Computed values

When tetragonal MgLi2Cl4 (space group P4_122) is calculated with r2SCAN+rVV10, the bulk modulus is 34 GPa.
When HoCoGa5 (space group P4/mmm) is calculated with r2SCAN, the bulk modulus is 99 GPa.
When trigonal CrLiTe2 (space group P-3m1) is calculated with r2SCAN, the bulk modulus is 41 GPa.
When CrB-type scandium monosilicide is calculated with PBEsol, the bulk modulus is 109 GPa.
When trigonal Al2Ti4C3 (space group P-3m1) is calculated with r2SCAN, the bulk modulus is 161 GPa.
When orthorhombic Cu2BaO4 (space group Pnma) is calculated with r2SCAN, the bulk modulus is 59 GPa.
When Ta10As3Se2 (space group Cmme) is calculated with r2SCAN, the bulk modulus is 74 GPa.
When CaMg2As2 (space group P-3m1) is calculated with r2SCAN, the bulk modulus is 55 GPa.
When rhombohedral Hf3Rb4Te8 (space group R-3m) is calculated with r2SCAN+rVV10, the bulk modulus is 32 GPa.
We ran r2SCAN on cubic AlTiNi2 (space group Fm-3m) and found that its bulk modulus is 181 GPa.
We ran r2SCAN on monoclinic HfZnK2SeS3 (space group Cm) and found that its bulk modulus is 44 GPa.
We ran r2SCAN on orthorhombic Re2MoRuNi2O11F (space group Amm2) and found that its bulk modulus is 205 GPa.